Simulation summary

Q: What does TASK give for cubic Rb2SeBr6 (Fm-3m, no. 225) (in the Rb2SeCl6 lattice)?
A: The harmonic average of the effective mass of holes over crystal directions is 1.471 m_e.

Task: estimate the GLLB-SC result for orthorhombic GeClI (Pnma, no. 62) (remark: doubtful).
Answer: harmonic average of the effective mass of holes over crystal directions 0.909 m_e

Task: estimate the DFT (PBEsol) result for trigonal MgNb2O6 (P-31m, no. 162) (in the MgV2O6 lattice) (remark: doubtful: two programs disagree under PBEsol).
Answer: harmonic average of the effective mass of holes over crystal directions 1.831 m_e

Task: estimate the PBEsol+D3(BJ) result for triclinic ZnGa2S2TeSe (P1, no. 1).
Answer: harmonic average of the effective mass of holes over crystal directions 0.336 m_e

Task: estimate the rev-vdW-DF2 result for tetragonal TeI4 (I41/amd, no. 141) ((001) plane strained biaxially by -1.2%).
Answer: harmonic average of the effective mass of holes over crystal directions 1.381 m_e, energy difference ΔE with respect to the unstrained lattice 1.049 meV/atom and mean in-plane stress (negative in compression) -0.315 GPa

Q: What does MS1 give for CaBr2 (R-3m)?
A: The harmonic average of the effective mass of holes over crystal directions is 1.028 m_e.

Q: What does v2-sregTM give for YZrSbO6 (P-31c) (remark: doubtful)?
A: The harmonic average of the effective mass of holes over crystal directions is 1.945 m_e.

Q: What does DFT (PBEsol) give for rhombohedral Sc3Ga2Al2N7 (R3m, no. 160) (uniaxial strain ∥ [11-20]: +2.4%, transverse dimensions constant)?
A: The harmonic average of the effective mass of holes over crystal directions is 0.536 m_e, the energy difference ΔE with respect to the unstrained lattice is 7.708 meV/atom and the stress along the uniaxial loading direction (positive for tension) is 10.18 GPa.

Q: What does GLLB-SC give for orthorhombic SeO2Cl2 (Fdd2, no. 43) (at p = 4 GPa) (remark: doubtful)?
A: The harmonic average of the effective mass of holes over crystal directions is 2.889 m_e.

Task: estimate the r2SCAN meta-GGA result for MgGaSiN3 (Cc) (+2% biaxial strain in the (001) plane, other dimensions held).
Answer: harmonic average of the effective mass of holes over crystal directions 1.305 m_e, energy difference ΔE with respect to the unstrained lattice 12.07 meV/atom and mean in-plane stress (negative in compression) 8.844 GPa

Task: estimate the DFT (PBEsol) result for triclinic Cu2ZnCdGa2S6 (P1, no. 1).
Answer: harmonic average of the effective mass of holes over crystal directions 0.318 m_e

Task: estimate the PBEsol+D3 result for InAl5P2Sb4 (Cm).
Answer: harmonic average of the effective mass of holes over crystal directions 0.169 m_e

Task: estimate the DFT (PBEsol) result for orthorhombic In2AlAs3 (Imm2, no. 44) (remark: doubtful: the gap is so narrow that the bands may be inverted).
Answer: harmonic average of the effective mass of holes over crystal directions 0.062 m_e

Q: What does MVS give for triclinic CdAuF5 (P-1, no. 2) (in the CaAuF5 lattice) (remark: doubtful)?
A: The harmonic average of the effective mass of holes over crystal directions is 1.794 m_e.

Q: What does DFT (PBEsol) give for trigonal Se (P3121)?
A: The harmonic average of the effective mass of holes over crystal directions is 0.513 m_e.
Experimentally, Se (P3121) has a hole mass of 1.4 m_e (trigonal, density-of-states).

Q: What does DFT (PBEsol) give for In4Hf2GeO12 (P1) (remark: doubtful)?
A: The harmonic average of the effective mass of holes over crystal directions is 3.227 m_e.

Task: estimate the DFT (PBEsol) result for rhombohedral GaAl3BP5 (R3m, no. 160) ((10-10) plane strained biaxially by -0.5%).
Answer: harmonic average of the effective mass of holes over crystal directions 0.307 m_e, energy difference ΔE with respect to the unstrained lattice 0.584 meV/atom and mean in-plane stress (negative in compression) -0.978 GPa

Task: estimate the r2SCAN meta-GGA result for In2Sb4O8BrCl (I4/mmm).
Answer: harmonic average of the effective mass of holes over crystal directions 0.733 m_e

Q: What does DFT (PBEsol) give for orthorhombic BaYCuS2Te (Cmcm, no. 63)?
A: The harmonic average of the effective mass of holes over crystal directions is 0.394 m_e.

Q: What does DFT (PBEsol) give for YGaCO (P63mc)?
A: The harmonic average of the effective mass of holes over crystal directions is 0.481 m_e and the median energy of optical excitations is 5.224 eV.

Task: estimate the MGGAC result for LaGaOSe2 (P4/nmm).
Answer: harmonic average of the effective mass of holes over crystal directions 0.575 m_e

Q: What does r2SCAN meta-GGA give for rhombohedral CaBi2HfO6 (R3, no. 146) (remark: doubtful)?
A: The harmonic average of the effective mass of holes over crystal directions is 2.784 m_e.

Q: What does DFT (PBEsol) give for H8NC3Cl (P21/c) (+2.4% uniaxial strain along [010])?
A: The harmonic average of the effective mass of holes over crystal directions is 2.878 m_e, the energy difference ΔE with respect to the unstrained lattice is 0.186 meV/atom and the stress along the uniaxial loading direction (positive for tension) is 0.266 GPa.

Q: What does r2SCAN meta-GGA give for tetragonal Cs2InF5 (P4/mmm, no. 123) (remark: doubtful)?
A: The harmonic average of the effective mass of holes over crystal directions is 5.627 m_e.